Simulation summary

PBE+D3 gives BaSrAl₇Ge (P4mm, #99) (+2% biaxial strain in the (001) plane) an electronic DOS in a window of about ±0.2 eV centered on the Fermi energy of 0.329 states/eV per atom.
r²SCAN predicts that LaInN2 (P4/mmm) (at 12 GPa) has an electronic DOS in a window of about ±0.2 eV centered on the Fermi energy of 0.183 states/eV per atom.
GGA-PBEsol gives TiW (Pm-3m) (-0.5% biaxial strain in the (001) plane) an electronic DOS in a window of about ±0.2 eV centered on the Fermi energy of 1.610 states/eV per atom, a Fermi velocity averaged over the Fermi surface of 4.599 10⁵ m/s, an E_strained − E_unstrained of 0.677 meV/atom and a mean in-plane normal stress in the tension-positive convention of -0.965 GPa.
LDA predicts that Co₂Pt₃Ni (C2/m, #12) has an electronic DOS in a window of about ±0.2 eV centered on the Fermi energy of 1.136 states/eV per atom, a spin polarization near the Fermi level of -59.55 % and a largest on-site spin moment of 1.835 μB.
LDA predicts that Fe₂CoPt (Cmcm, #63) (+1.5% shear strain between [010] and [100]) has an electronic DOS in a window of about ±0.2 eV centered on the Fermi energy of 0.873 states/eV per atom, a spin polarization near the Fermi level of -46.36 % and a largest on-site spin moment of 2.685 μB.
GGA-PBEsol predicts that Pb₃SiGe₄ (P4̄3m, #215) has an electronic DOS in a window of about ±0.2 eV centered on the Fermi energy of 0.127 states/eV per atom.
LDA gives AlB2-type vanadium diboride (P6/mmm, #191) (-1% biaxial strain in the (0001) plane) an electronic DOS in a window of about ±0.2 eV centered on the Fermi energy of 0.419 states/eV per atom and a Fermi velocity averaged over the Fermi surface of 4.847 10⁵ m/s.
LDA predicts that PbBi (P6̄m2, #187) has an electronic DOS in a window of about ±0.2 eV centered on the Fermi energy of 0.533 states/eV per atom and a Fermi velocity averaged over the Fermi surface of 11.88 10⁵ m/s.
rev-vdW-DF2 predicts that IrPtGe2 (Pmn21) (at 6 GPa) has an electronic DOS in a window of about ±0.2 eV centered on the Fermi energy of 0.146 states/eV per atom.
GGA-PBE predicts that Sr₂TiTaO₆ (P4/mmm, #123) (+2.25% shear strain between [110] and [001]) has an electronic DOS in a window of about ±0.2 eV centered on the Fermi energy of 0.221 states/eV per atom, an E_strained − E_unstrained of 1.660 meV/atom and a τ of 1.846 GPa.
PBE+D3(BJ) predicts that gallium bismuthide (F4̄3m, #216) (on the lattice of GaSb) (remark: doubtful) has an electronic DOS in a window of about ±0.2 eV centered on the Fermi energy of 0.063 states/eV per atom.
PBE+U predicts that Nd₂NiO₄ (I4/mmm, #139) (at 9 GPa) (remark: not the ground state; doubtful) has an electronic DOS in a window of about ±0.2 eV centered on the Fermi energy of 0.229 states/eV per atom and a spin polarization near the Fermi level of -40.70 %.
GGA-PBEsol gives Zr2CN (R-3m) an electronic DOS in a window of about ±0.2 eV centered on the Fermi energy of 0.250 states/eV per atom and a Fermi velocity averaged over the Fermi surface of 8.198 10⁵ m/s.
LDA predicts that BiAlAsSb (R3m, #160) has an electronic DOS in a window of about ±0.2 eV centered on the Fermi energy of 0.516 states/eV per atom and a Fermi velocity averaged over the Fermi surface of 9.640 10⁵ m/s.
GGA-PBEsol gives LiAg₃ (I4/mmm, #139) (+0.5% biaxial strain in the (001) plane) an electronic DOS in a window of about ±0.2 eV centered on the Fermi energy of 0.290 states/eV per atom, a Fermi velocity averaged over the Fermi surface of 10.81 10⁵ m/s, an E_strained − E_unstrained of 0.210 meV/atom and a mean in-plane normal stress in the tension-positive convention of 0.426 GPa.
GGA-PBE predicts that TiNbC₂ (P4/mmm, #123) has an electronic DOS in a window of about ±0.2 eV centered on the Fermi energy of 0.326 states/eV per atom, a Fermi velocity averaged over the Fermi surface of 6.178 10⁵ m/s, a G_Hill of 207.7 GPa, an E_VRH of 499.1 GPa, a single-crystal elastic constant C11 of 542.7 GPa and a single-crystal elastic constant C12 of 176.0 GPa.
optB88-vdW predicts that ScV2N2Br (P-6m2) (+4.5% uniaxial strain along [1-100], other dimensions held) has an electronic DOS in a window of about ±0.2 eV centered on the Fermi energy of 0.893 states/eV per atom, an E_strained − E_unstrained of 19.91 meV/atom and a tension-positive uniaxial stress of 10.18 GPa.
WC predicts that TiNi (P-6m2) has an electronic DOS in a window of about ±0.2 eV centered on the Fermi energy of 1.459 states/eV per atom and a Fermi velocity averaged over the Fermi surface of 1.982 10⁵ m/s.
r2SCAN+rVV10 predicts that TiMoGe₂Si₂ (C2, #5) (+2.4% biaxial strain in the (100) plane, other dimensions held) has an electronic DOS in a window of about ±0.2 eV centered on the Fermi energy of 0.405 states/eV per atom.
LDA+SOC gives HfTaN2 (P-6m2) an electronic DOS in a window of about ±0.2 eV centered on the Fermi energy of 0.324 states/eV per atom and a Fermi velocity averaged over the Fermi surface of 4.836 10⁵ m/s.
LDA predicts that α-tin monoxide (+0.8% biaxial strain in the (001) plane) has an electronic DOS in a window of about ±0.2 eV centered on the Fermi energy of 0.039 states/eV per atom, an E_strained − E_unstrained of 1.196 meV/atom and a mean in-plane normal stress in the tension-positive convention of 1.494 GPa.
LAK predicts that Nb₃VC₂N₂ (R3m, #160) has an electronic DOS in a window of about ±0.2 eV centered on the Fermi energy of 0.495 states/eV per atom.
PBE+SOC gives Eu₃GaO (Pm3̄m, #221) (+3% uniaxial strain along [111]) (remark: doubtful) an electronic DOS in a window of about ±0.2 eV centered on the Fermi energy of 1.788 states/eV per atom.
GGA-PBE predicts that BaO2 (I41/amd) has an electronic DOS in a window of about ±0.2 eV centered on the Fermi energy of 1.822 states/eV per atom and a ΔE relative to I4/mmm of 909.7 meV/atom.
GGA-PBE gives AgIn (P3m1, #156) (+2.4% biaxial strain in the (0001) plane) (remark: doubtful: the k-mesh, or the interpolation on it, may be too coarse) an electronic DOS in a window of about ±0.2 eV centered on the Fermi energy of 0.352 states/eV per atom.
revTPSS predicts that iron(II) sulfide (P6₃/mmc, #194) has an electronic DOS in a window of about ±0.2 eV centered on the Fermi energy of 0.884 states/eV per atom and a Fermi velocity averaged over the Fermi surface of 2.849 10⁵ m/s.
r2SCAN+D3(BJ) gives CuPt-ordered GaAs₀.₅Sb₀.₅ (-2.25% biaxial strain in the (0001) plane) an electronic DOS in a window of about ±0.2 eV centered on the Fermi energy of 0.009 states/eV per atom.
GGA-PBEsol predicts that titanium monosilicide (Cmmm, #65) (+1% biaxial strain in the (100) plane) has an electronic DOS in a window of about ±0.2 eV centered on the Fermi energy of 0.555 states/eV per atom, an E_strained − E_unstrained of 1.686 meV/atom and a mean in-plane normal stress in the tension-positive convention of 1.994 GPa.
GGA-PBE gives Mn₃Al (I4/mmm, #139) (+2% biaxial strain in the (001) plane) an electronic DOS in a window of about ±0.2 eV centered on the Fermi energy of 0.931 states/eV per atom, a Fermi velocity averaged over the Fermi surface of 2.539 10⁵ m/s, a spin polarization near the Fermi level of -53.53 % and a largest on-site spin moment of 2.571 μB.
r²SCAN gives NiZnSn₈ (C222, #21) an electronic DOS in a window of about ±0.2 eV centered on the Fermi energy of 0.416 states/eV per atom.
GGA-PBEsol gives manganese (Fm3̄m, #225) (at 6 GPa) an electronic DOS in a window of about ±0.2 eV centered on the Fermi energy of 1.410 states/eV per atom and a Fermi velocity averaged over the Fermi surface of 4.226 10⁵ m/s.
GGA-PBEsol predicts that Li₂Sb₂O₃Te₃ (R3, #146) (-2% uniaxial strain along [0001]) has an electronic DOS in a window of about ±0.2 eV centered on the Fermi energy of 0.093 states/eV per atom, an E_strained − E_unstrained of 1.796 meV/atom and a tension-positive uniaxial stress of -1.294 GPa.